{"compound": "ZrVSi2", "space_group": "Pmmm", "method": "DFT (PBE)", "density of states within about 0.2 eV of the Fermi energy [states/eV per atom]": 0.737, "mean carrier speed at the Fermi energy [10⁵ m/s]": 3.790}
{"compound": "CuInO2", "space_group": "P3m1, no. 156", "method": "DFT (r2SCAN)", "density of states within about 0.2 eV of the Fermi energy [states/eV per atom]": 0.427, "mean carrier speed at the Fermi energy [10⁵ m/s]": 1.904}
{"compound": "TiNb2CN2", "space_group": "I4mm, no. 107", "system": "shear strain of +6.75% between the [001] and [100] directions", "method": "DFT (PBE)", "density of states within about 0.2 eV of the Fermi energy [states/eV per atom]": 0.417, "total energy per atom referenced to zero strain [meV per atom]": 20.66, "shear component of the stress tensor [GPa]": 9.265}
{"compound": "TiWZn6", "space_group": "P4/mmm, no. 123", "method": "DFT (LDA)", "density of states within about 0.2 eV of the Fermi energy [states/eV per atom]": 0.348}